Calculations on polar orthorhombic (Pca21) ZrO2 with N on 1.56% of the anion sites and H on 1.56% of the anion sites (stress-free, Zr32O62NH cell) with HSE06 (remark: not checked against measurements) yield a bulk modulus (Voigt–Reuss–Hill average) of 211 GPa and a Hill shear modulus, GH of 108 GPa.

With PBEsol, we obtain for polar orthorhombic (Pca21) Hf0.5Zr0.5O2 with Se on 1.56% of the anion sites (stress-free, one quasi-random Hf16Zr16O63Se cell) (remark: not checked against measurements) a bulk modulus (Voigt–Reuss–Hill average) of 209 GPa and a Hill shear modulus, GH of 102 GPa.

With r2SCAN+rVV10, we obtain for layered Y-doped Pca2₁ HfO2, Y on 6.25% of cation sites filling adjacent cation planes ⊥ b in turn, with compensating vacancies on 1.56% of O sites (stress-free, Hf30Y2O63 cell) (remark: not checked against measurements) a bulk modulus (Voigt–Reuss–Hill average) of 216 GPa and a Hill shear modulus, GH of 111 GPa.

Calculations on polar Pca2₁ Hf0.5Zr0.5O2 with cation-site fractions of 6.25% Ca and 12.5% Ta (stress-free, one quasi-random Hf13Zr13Ta4Ca2O64 cell) with HSE06 (remark: not checked against measurements) yield a bulk modulus (Voigt–Reuss–Hill average) of 193 GPa and a Hill shear modulus, GH of 104 GPa.

Calculations on polar orthorhombic (Pca21) ZrO2 with N on 3.12% of the anion sites and Cl on 3.12% of the anion sites (stress-free, Zr32O60N2Cl2 cell) with r2SCAN+rVV10 (remark: not checked against measurements) yield a bulk modulus (Voigt–Reuss–Hill average) of 201 GPa and a Hill shear modulus, GH of 103 GPa.

Calculations on polar Pca2₁ Hf0.5Zr0.5O2 with cation-site fractions of 3.12% Sr and 6.25% Ta (stress-free, one quasi-random Zr15Hf14Ta2SrO64 cell) with r2SCAN (remark: not checked against measurements) yield a bulk modulus (Voigt–Reuss–Hill average) of 204 GPa and a Hill shear modulus, GH of 107 GPa.

With r2SCAN, we obtain for polar orthorhombic (Pca21) ZrO2 with C on 3.12% of the anion sites and compensating vacancies on 3.12% of the O sites (stress-free, Zr32C2O60 cell) (remark: not checked against measurements) a bulk modulus (Voigt–Reuss–Hill average) of 207 GPa and a Hill shear modulus, GH of 95 GPa.

With r2SCAN+rVV10, we obtain for potassium-doped Hf0.5Zr0.5O2, monoclinic P21/c polymorph, 6.25% cation-site substitution, 4.69% of O sites vacant as compensation (stress-free, one quasi-random Hf15Zr15K2O61 cell) (remark: not checked against measurements) a bulk modulus (Voigt–Reuss–Hill average) of 171 GPa and a Hill shear modulus, GH of 85 GPa.